Relaxed structures from a DFT study of a free-standing (0001) film of 5 cation layers cut from wurtzite (P63mc) ZnO; bare, faces named by its polarization as cut

They can include metastable forms, forms that only their symmetry keeps from distorting, and reference structures, such as a clean host or a free molecule. Many lattices were held, and may come from another functional. Learned potentials proposed many of the starting structures, and made any amorphous part.

A film (5 O and 5 Zn atoms), relaxed in r2SCAN+rVV10:
10
Lattice="3.2307 0 0 1.6153 2.7978 0 0 0 23.7" pbc="T T F"
O 3.227 1.871 7.014
Zn 1.612 0.938 7.064
O 1.612 0.937 9.44
Zn 3.227 1.87 9.431
Zn 1.609 0.93 11.843
O 3.224 1.862 11.845
O 1.597 0.908 14.254
Zn 3.213 1.84 14.264
Zn 1.594 0.896 16.634
O 3.209 1.829 16.686
